Simulation summary

Q: What does r2SCAN give for the neutral B_i defect in AlZn4Sr2Ge3 (P-4m2) (30-atom cell, from the pure elements)?
A: The ΔEf is 2.06 eV.